Task: estimate the PW6B95-D3(BJ)//ωB97X-D3(BJ) result for the vapor-phase ligand metathesis of Ti(CH3)2Cl2 with Al(CH3)3 giving Ti(CH3)3Cl and Al(CH3)2Cl (remark: not checked against measurements).
Answer: reaction enthalpy at 298 K 20.6 kJ/mol

Q: What does optB88-vdW on rev-vdW-DF2 geometries give for an ordered monolayer of the amine C4H11N (R-NH2 → RNH2*, R = butyl) on bare Ti(0001) substrate (remark: this kind of calculation missed its lab check; r2SCAN+rVV10's magnetism here may be an artefact; at one density or more, without spin, though the layer may be magnetic)?
A: The packing density with the lowest energy per molecule (out of 3.85, 4.49 and 5.39) is 3.85 molecules/nm².

Q: What does PBEsol ΔSCF on r2SCAN+rVV10 geometries give for a surface Co atom (bonded to 9 Co, and to O of the adsorbate; 0.3 Å above the adsorbate-free surface's top heavy atom) beside intact adsorbed N2O on adsorbate-free Co(0001) (adsorbed at an areal density of 1.19/nm²) (remark: at best metastable, as a reacted form is lower; about the mean of a spin-split line)?
A: The core-level Co 2p3/2 binding-energy shift (relative to the substrate's own line) is -0.07 eV.

Task: estimate the DD-r2SCAN result for a substitutional Bi atom adjacent to a substitutional As atom in diamond-cubic germanium (energetically preferred configuration in each charge state).
Answer: relaxation volume (charge 0) 17.5 Å³, slope of the formation energy with tensile biaxial strain in the (001) plane (charge 0) -105 meV/%, slope of the formation energy with tensile strain under uniaxial stress along [110] (charge 0, minimum over orientations) -67 meV/% and slope of the formation energy with tensile strain under uniaxial stress along [110] (charge 0, maximum over orientations) -36 meV/%

Q: What does HSE06 at r2SCAN's lattice give for a N-on-O substitution adjacent to an Al-on-Y substitution in cubic yttria (charge +3, C1 symmetry, local vibrational mode: the highest of 6) (remark: its lab check passed, but had no case like this)?
A: The harmonic wavenumber is 954 cm-1.

Task: estimate the DD-PBE0 on HSE06 geometries result for Zr on Si's site next to interstitial K in alpha-quartz SiO2 in P3221 (charge 0, spin 1/2, about C1 symmetry, nucleus: O with 1 Si at 1.58 Å and 1 Zr at 2.00 Å, 2.0 Å from the atom with the most spin) (remark: this charge is never the stable one).
Answer: isotropic ¹⁷O hyperfine coupling a -6.13 MHz, axial ¹⁷O hyperfine coupling b (A∥ = a + 2b) -1.89 MHz, quadrupole coupling eQVzz/h of ¹⁷O -2.74 MHz and net spin on the atom (in its Voronoi cell) 0.039 electrons

Task: estimate the HSE06 on r2SCAN+rVV10 geometries result for polar orthorhombic (Pca21) HfO2 with Y on 6.25% of the cation sites and W on 3.12% of the cation sites (stress-free, one quasi-random Hf29Y2WO64 cell, uniform polarization reversal through the tetragonal structure) (remark: not checked against measurements).
Answer: switching barrier 58.5 meV per formula unit

Task: estimate the DFT (r2SCAN) result for a Ga atom (bonded to 4 O; to 5 O without the defect; 3.47 Å from the defect) at interstitial H (charge +1; as a hydroxyl; nearest metals Zn at 2.4 Å, Zn at 2.5 Å, Ga at 2.6 Å, Zn at 2.7 Å and Ga at 3.0 Å) in amorphous Ga-Zn oxide (Ga:Zn = 2:1) (remark: not checked against measurements; a learned potential made the glass; includes a lasting rearrangement of the glass; without the cell's charged background, about 0.2 eV higher per unit of positive charge; with the core hole its sign may differ).
Answer: initial-state Ga 1s binding-energy shift (relative to its element's mean in the defect-free film) 0.33 eV and initial-state Ga 1s binding-energy shift (relative to the same atom without the defect) 0.07 eV

Q: What does optB86b-vdW on r2SCAN geometries give for Mn interstitial migration in vanadium aluminum carbide in #194?
A: The magnetic moment of Mn (at the transition state) is 1.92 μB.

Q: What does DFT-PBEsol give for BeSe in F-43m (in tension along [111], other stresses relaxed)?
A: The true tensile stress (at 1% tensile strain) is 1.55 GPa, the true tensile stress (at 2.5% tensile strain) is 3.76 GPa, the true tensile stress (at 5% tensile strain) is 7.15 GPa, the true tensile stress (at 7.5% tensile strain) is 10.0 GPa, the true tensile stress (at 10% tensile strain) is 12.3 GPa and the true tensile stress (at 12.5% tensile strain) is 13.7 GPa.

Task: estimate the r2SCAN + transition-state theory with a kT/h prefactor result for nitrogen vacancy (V_N) in the vicinity of the HfO2/GaN(0001) interface (1.5 Å into the GaN from interface 1, the Ga face, (0001), of GaN against HfO2, total charge +2, reaction: H in the N vacancy → the vacancy + H on a nearby anion) (remark: one path at one site in one model; an end point may not be fully relaxed; the products have a lower arrangement; not checked against measurements).
Answer: log10 of the zero-point-corrected reverse rate per second (at 125 °C) 5.5 and log10 of the zero-point-corrected reverse rate per second (at 400 °C) 8.8

Task: estimate the RPBE on r2SCAN geometries result for substitutional vanadium on an titanium site in a-Ti38B25N37 (averaged over sites) (remark: not checked against measurements; a learned potential made the glass).
Answer: substitution energy (against bulk V and bulk Ti) 0.94 eV

Task: estimate the DFT (r2SCAN) result for a freestanding 1.17-nm-thick (001)-oriented thin film of tantalum arsenide in #109 (asymmetric slab of 8 atomic layers, ordered O adlayer (8.4 atoms/nm²) on the Ta-terminated top surface, 300 K, transport along the higher-conductivity in-plane <100> direction) (remark: not checked against measurements).
Answer: ballistic conductance per width 4.52 G₀/nm, ballistic conductance per cross-sectional area 0.299 ×10¹⁵ S/m², ratio to the bulk's ballistic conductance per area 7.31 and ratio to the bulk's conductivity (at the same constant relaxation time) 7.30

Task: estimate the r2SCAN+rVV10 on rev-vdW-DF2 geometries result for an ordered monolayer of C6H6O (R-OH → RO* + ½ H2, R = phenyl) on bare Cu(100) substrate (Γ = 3.94 molecules nm⁻², 2/cell) (remark: this kind of calculation missed its lab check; such changes were mostly too negative).
Answer: change in work function on coating -0.55 eV

Task: estimate the DFT (r2SCAN) result for an O atom (bonded to 4 Zn; 2.52 Å from the defect) at an O vacancy (charge +2; the missing O was bonded to 1 Ga and 2 Zn; nearest metals Zn at 1.8 Å, Zn at 1.8 Å, Ga at 2.9 Å, Zn at 3.1 Å and Zn at 3.5 Å) in amorphous gallium-zinc oxide (1:5 Ga:Zn) (remark: such values missed their lab check; a learned potential made the glass).
Answer: quadrupole coupling C_Q of ¹⁷O 4.10 MHz and field-gradient asymmetry η 0.52

Q: What does hybrid DFT (HSE06) give for an As-on-Se substitution in MgZnSe2 in #115 (ordered phase of the alloy) (remark: a charge may not be stable; the host's gap may be too narrow; not checked against measurements)?
A: The transition level above valence band (+4/+3) is 0.08 eV, the transition level below conduction band (+4/+3) is 2.86 eV, the transition level above valence band (+3/+1) is 0.26 eV and the transition level below conduction band (+3/+1) is 2.69 eV.

Task: estimate the hybrid DFT (HSE06) result for a Nb-on-Hf substitution adjacent to a C-on-O substitution in monoclinic hafnia (energetically preferred configuration in each charge state) (remark: its two charges lie on unlike sites or axes; not checked against measurements).
Answer: transition level above valence band (+2/-1) 2.66 eV, pressure coefficient of the transition level's height above the valence band (+2/-1) 2 meV/GPa and pressure coefficient of the transition level's depth below the conduction band (+2/-1) -2 meV/GPa

Task: estimate the r2SCAN+rVV10 result for the band of the Zr-O stretch of OH bonded to Hf and Zr (one mode per cell) at the reacting site after the step O-HfCl3* + H2O → O-HfCl2(OH)* + HCl (earlier: HfCl4 binds at O-H and loses Cl as HCl) on ZrO2(-111) (monoclinic, hydroxylated, 4.5 bridging OH/nm²) (supercell cross-section 1.3 nm²) (remark: such values missed their lab check in r2SCAN+rVV10; the product may have lower forms; less sure, as it couples to atoms that were held).
Answer: harmonic wavenumber 406 cm-1 and harmonic wavenumber with D in place of H 374 cm-1

Task: estimate the r2SCAN+rVV10 result for the etch step *Ta + *OH + HBr(g) → *Ta-Br + H2O(g) (HBr turning OH into H2O) on a-Ta2O5 surface with OH coverage of 4.7 nm⁻² (initial-state d(Ta–O) = 1.86, 1.90, 1.93, 1.97, 2.16, 2.17 Å, 1.27 nm² surface cell) (remark: one patch of a glass that a learned potential made; the surface is metastable, as it has a lower form).
Answer: zero-point correction to the adsorption energy before reaction 0.03 eV and zero-point correction to the reaction energy (from the separated reactants to the separated products) 0.07 eV

Q: What does hybrid DFT (HSE06) give for polar orthorhombic HfO2 (space group Pca2_1) with 6.25% of the cations replaced by Sc and 3.12% by Mo (zero stress, single Hf29Sc2MoO64 SQS, single domain, axis 1 ∥ long axis, axis 3 ∥ P (fluorite reference)) (remark: not checked against measurements)?
A: The elastic constant C44 is 95 GPa, the elastic constant C55 is 82 GPa and the elastic constant C66 is 126 GPa.

Q: What does HSE06 on r2SCAN geometries give for an O atom (bonded to 2 Ga and 1 Zn at 1.81 to 1.93 Å) in amorphous gallium-zinc oxide (1:1 Ga:Zn) (sample 8, generated by quenching, no defect introduced) (remark: such values missed their lab check; a learned potential made the glass)?
A: The quadrupole coupling C_Q of ¹⁷O is 6.02 MHz.

Q: What does harmonic transition-state theory on rev-vdW-DF2 give for the reaction Al(CH3)2Cl* → Al(CH3)Cl* + CH3* on Al-terminated Al3Ta(110) precovered with 8.6 Cl per nm² (1.4 nm² cell) (remark: this method missed its lab check on clean surfaces' barriers; the surface itself rearranges; an adsorbed state may be short-lived; the layer has a lower arrangement that the search missed; may include a further rebuilding of the surface; no saddle, and the path may rise further; may be too fast, as any rise to the separated fragments isn't counted; the reactant is unbound in this method, so this means little)?
A: The log10 of the forward rate constant in s⁻¹ (200 °C) is 11.9, the log10 of the forward rate constant in s⁻¹ (300 °C) is 12.0 and the log10 of the forward rate constant in s⁻¹ (400 °C) is 12.1.

Task: estimate the PBEsol (partly with r2SCAN force constants) + T-matrix and Boltzmann transport result for Pt on Ga's site in wurtzite GaN in P63mc (charge -1, 2 unpaired electrons, no free-carrier scattering, 1e20 defects/cm³, averaged over directions) (remark: the same calculation in r2SCAN missed its lab check on dopants that give free carriers; the defect's scattering is probably a little low; leaves out scattering by the defect's spin or reorientation).
Answer: lattice thermal conductivity at 300 K (free paths limited by boundaries to 20 nm) 14.7 W/(m K), lattice thermal conductivity at 300 K (free paths limited by boundaries to 100 nm) 28.8 W/(m K) and lattice thermal conductivity at 300 K (free paths limited by boundaries to 1000 nm) 42.4 W/(m K)

Task: estimate the HSE06-D3(BJ)//r2SCAN+rVV10 result for the reaction O-H* + TiCp(NMe2)3 → O-Ti(C5H5)(NMe2)2* + HNMe2 (first ligand exchange) on hydroxylated α-Al2O3(0001), with 15.3 bridging OH per nm² (1.37 nm² cell) (remark: other bonds change too).
Answer: calculated gap of the thin slab with its surface states (after the step, with any gaseous product gone) 3.42 eV, highest occupied level of the slab (after the step, with any gaseous product gone, relative to vacuum) -5.41 eV and lowest unoccupied level of the slab (after the step, with any gaseous product gone, relative to vacuum) -1.99 eV